Simulation summary

Q: What does DD-PBE0 on HSE06 geometries give for interstitial Ru in monoclinic HfO2 in P21/c (charge +1, spin 1/2, about Ci symmetry, nucleus: Hf with 7 O at 2.03 to 2.28 Å, 4.72 Å from the atom with the most spin, mean of 2 alike)?
A: The Voronoi spin population of the atom is 0.006 electrons.

Q: What does DD-PBE0 on HSE06 geometries give for interstitial Mo in diamond cubic Si in Fd-3m (charge +1, spin 1/2, about C3v symmetry, nucleus: Si with 4 Si at 2.36 to 2.37 Å, 5.93 Å from the atom with the most spin, mean of 3 alike) (remark: sensitive to the k-mesh)?
A: The Voronoi spin population of the atom is 0.009 electrons.

Task: estimate the PBEsol on HSE06 geometries result for Ge on Si's site next to a vacancy of C in 4H-SiC in P63mc (4H polytype, charge -1, spin 1/2, on the hexagonal site of C and the hexagonal site of Si, about C1 symmetry, nucleus: Si with 3 C at 1.88 to 1.91 Å, with the most spin).
Answer: Voronoi spin population of the atom 0.324 electrons

Q: What does PBEsol on HSE06 geometries give for the Fe interstitial (Fe_i) in beta-Si3N4 in P63/m, #176 (charge +2, spin 2, about Ci symmetry, nucleus: Si with 4 N at 1.72 to 1.78 Å, 3.47 Å from the atom with the most spin, mean of 2 alike, the 3rd highest in isotropic coupling's size of 3 such)?
A: The Voronoi spin population of the atom is 0.003 electrons.

Q: What does r2SCAN on HSE06 geometries give for the vacancy-F pair (V_Si–F_O) in α-quartz SiO2 (charge -2, spin 1/2, about C1 symmetry, nucleus: Si with 4 O at 1.58 to 1.66 Å, 3.54 Å from the atom with the most spin) (remark: HSE06, which gave the structure, may spread the hole too far)?
A: The Voronoi spin population of the atom is 0.013 electrons.

Task: estimate the DD-PBE0 on HSE06 geometries result for Cr substituting for Ga (Cr_Ga) in monoclinic InGaZnO4 in P2/m, #10 (Ga and Zn ordered in rows, charge +1, spin 1, about Cs symmetry, nucleus: In with 6 O at 2.14 to 2.23 Å, 3.61 Å from the atom with the most spin, mean of 2 alike).
Answer: Voronoi spin population of the atom 0.003 electrons

Task: estimate the DFT-HSE06 result for interstitial Ni in wurtzite GaN in P63mc (charge +1, spin 1/2, about Cs symmetry, nucleus: Ni with 3 N at 1.92 to 1.98 Å and 6 Ga at 2.31 to 2.46 Å, part of the defect and with the most spin).
Answer: Voronoi spin population of the atom 0.866 electrons, s contribution to the site's PAW-sphere spin magnetisation 0.005 electrons, PAW-sphere p spin population of the atom 0.009 electrons and d contribution to the site's PAW-sphere spin magnetisation 0.842 electrons

Task: estimate the r2SCAN on HSE06 geometries result for the H-H pair (H_i–H_i) in monoclinic HfZrO4 in Pc, #7 (polar orthorhombic phase, Hf and Zr in alternate (001) planes, charge -1, spin 1/2, about C1 symmetry, nucleus: Zr with 1 H at 2.10 Å and 7 O at 2.10 to 2.37 Å, with the most spin) (remark: this charge is never the stable one).
Answer: Voronoi spin population of the atom 0.219 electrons